Simulation summary

r2SCAN gives VNi2P2 [R-3m] a magnetic moment of 0.3 Bohr magnetons per atom.
r2SCAN predicts that tetragonal ordered SrMg1.5Hg2.5 [#127] has a magnetic moment of 0.0 Bohr magnetons per atom.
r2SCAN+rVV10 predicts that cubic cesium chromium triiodide (CsCrI3) [#221] has a magnetic moment of 0.8 Bohr magnetons per atom.
r2SCAN gives Mo2P [Pmmn] a magnetic moment of 0.0 Bohr magnetons per atom.